Simulation summary

Q: What does r²SCAN give for the (110) surface of Ti3IrRh2 (space group P4/mmm) (8.2 Å film)?
A: The surface energy is 2.1 J m-2.

Q: What does r²SCAN give for a Pt-on-vanadium substitution (Pt_{V}) in tetragonal zircon BiVO4 (1 out of 6)?
A: The total spin moment per cell is 1 μB and the largest local magnetic moment (spin contribution) is 0.300 μB.

Task: estimate the GGA-PBEsol result for Mn2FePtNi4 (space group P-1).
Answer: net magnetization 1.3 Bohr magnetons per atom

Task: estimate the HSE result for a ZrCo2P2(11-20) slab (space group P-3m1) (film thickness 5.4 Å).
Answer: electron work function 4.3 eV

Task: estimate the MS1 result for La2Y4Sn3O2 (space group I4/mmm).
Answer: DOS within ~0.4 eV of E_F 0.523 states/eV per atom

Q: What does r²SCAN give for V4CrCo (space group P4/mmm)?
A: The DOS within ~0.4 eV of E_F is 0.996 states/eV per atom.

Q: What does BEEF-vdW give for a TiMo3(010) slab (space group Immm) (film thickness 6.6 Å)?
A: The electron work function is 4.8 eV.

Task: estimate the HSE06+D3(BJ) result for an As-on-Se substitution (As_{Se}) (next to 3 Nb) in NbMo3S4Se4 (space group P-6m2) (1 out of 16).
Answer: DOS within ~0.4 eV of E_F 0.161 states/eV per atom

Task: estimate the HSE result for MoO2Cl2 (space group Pmc21).
Answer: calculated minimum direct band gap 3.269 eV

Task: estimate the r²SCAN result for a neutral Al vacancy (12-fold site) in ZrFe4Al8 (space group C2/m) (26-atom cell).
Answer: DOS within ~0.4 eV of E_F 0.514 states/eV per atom, spin polarization ratio near the Fermi energy -32.90 %, total spin moment per cell 13.57 μB and largest local magnetic moment (spin contribution) 2.069 μB

Q: What does v2-sregTM give for a neutral Ti vacancy (V_{Ti}) in Hf3Ti2Ge3 (space group P63/mcm) (32-site supercell)?
A: The DOS within ~0.4 eV of E_F is 0.596 states/eV per atom.

Q: What does HSE give for a neutral Te vacancy (V_{Te}) (site 5 of 8) in ordered Cd0.5Zn0.5Te (space group R3m) (48-site supercell)?
A: The calculated widest gap in the density of states around E_F is 1.353 eV and the calculated E_gap (HOMO-LUMO) is 1.353 eV.

Q: What does r²SCAN give for RuNi4Al5 (space group C2/m)?
A: The atomic volume is 12 A^3/atom.

Task: estimate the r²SCAN result for Ag4Hg2Sn2S5ClSe2 (space group P1) (closely spaced impurity pair).
Answer: calculated widest gap in the density of states around E_F 0.543 eV and calculated E_gap (HOMO-LUMO) 0.543 eV

Task: estimate the r²SCAN result for a Cl-on-Br substitution (Cl_{Br}) in Fr2LaAgBr6 (space group Fm-3m) (1 out of 18).
Answer: cell length a 11.52 Å, mean distance between the dopant and its 2 nearest neighbours 2.766 Å and relative change in volume per atom -0.724 %

Task: estimate the r²SCAN result for a CaMg5Cu2(100) slab (space group Immm) (film thickness 10.2 Å).
Answer: electron work function 3.5 eV